Calculated properties

At the r2SCAN level, orthorhombic Y6Cu2Al (Immm) shows a density of electronic states at ε_F of 0.76 per eV per atom. At the r2SCAN level, monoclinic Y2Nb4Al3N3 (C2/c) shows a density of electronic states at ε_F of 0.47 per eV per atom.